Simulation summary

Calculations on potassium iodide (KI) (Fm-3m, No. 225) with r2SCAN+D4 yield an ε(0) of 4.9. Measurements on it find a static permittivity of 5.1 (cubic).